PBE gives Rb$_{2}$AuInBr$_{6}$ (Fm$\bar{3}$m) (remark: without LO-TO splitting) a highest phonon wavenumber at q = 0 (without LO–TO splitting) of 150 cm⁻¹.